Calculated properties

densified a-SiO2, one H2O molecule, at one cell's bottleneck, in a ring of 10 Si and 10 O atoms, centred 1.53 Å from the nearest atom of the undisturbed glass, closest contact H to O 1.48 Å by transition-state theory on r2SCAN+rVV10 (remark: not checked against measurements; the glass is a bond-switching model; may hold only below about 10^5 Pa; a lower path may be missing; uncertain by an order of magnitude or more; a real film may be far more permeable) => log10 of that cell's dilute-gas permeability in mol/(m s Pa) at 25 °C -30.9